DFT results

* gas-phase abstraction Ru(CH3)Cp(CO)2 + OH → Ru(CH2)Cp(CO)2 + H2O: ωB97X-D3(BJ) Hirshfeld partial charge on the Ru atom of the first product 0.33 e, new O–H bond length in the second product 0.96 Å, MBO of the newly formed O–H bond in product 2 1.00, Hirshfeld (stockholder) charge on the second product's O atom -0.33 e
* gas-phase abstraction Ru(C6H6)(chd) + OH → Ru(cyclo[CH2CHCHCHCHCH])(C6H6) + H2O, chd: 1,3-cyclohexadiene: ωB97X-D3(BJ) Hirshfeld partial charge on the Ru atom of the first product 0.29 e, new O–H bond length in the second product 0.96 Å, MBO of the newly formed O–H bond in product 2 1.00, Hirshfeld (stockholder) charge on the second product's O atom -0.33 e
* gas-phase reaction between RuF5 and atomic H yielding RuF4 and HF by abstraction: ωB97X-D3(BJ) Hirshfeld partial charge on the Ru atom of the first product 0.99 e, new H–F bond length in the second product 0.93 Å, MBO of the newly formed H–F bond in product 2 0.97
* gas-phase reaction between RuF5 and SiH3 yielding RuF4 and SiH3F by abstraction: ωB97X-D3(BJ) Hirshfeld partial charge on the Ru atom of the first product 0.99 e, new Si–F bond length in the second product 1.61 Å, MBO of the newly formed Si–F bond in product 2 1.06, Hirshfeld (stockholder) charge on the second product's Si atom 0.43 e
* gas-phase reaction Ru(C2H5)Cp(CO)2 + Si(O)(OSiH3)3 → Ru(C2H4)Cp(CO)2 + Si(OH)(OSiH3)3, second reactant: a molecular model of a non-bridging oxygen, which is an Si-O radical; surface modeled: silica: ωB97X-D3(BJ) Hirshfeld partial charge on the Ru atom of the first product 0.32 e, new O–H bond length in the second product 0.96 Å, MBO of the newly formed O–H bond in product 2 0.93, Hirshfeld charge q(O) at the reaction site of product 2 -0.31 e